Calculations on MnAgAu2S4 [I-42m] with MACE-MPA-0 (machine-learned potential) yield an average volume per atom of 21.7 A^3/atom. With PET-MAD-S 1.6 (machine-learned potential), we obtain for ScZrSi2P2 [P4mm] an average volume per atom of 17.3 A^3/atom. Calculations on Mg2STe [P3m1] (at 4 GPa) with PET-OMAD-S (machine-learned potential) yield an average volume per atom of 25.3 A^3/atom. With HSE06, we obtain for BeZn3S2Se2 [Amm2] an average volume per atom of 19.9 A^3/atom.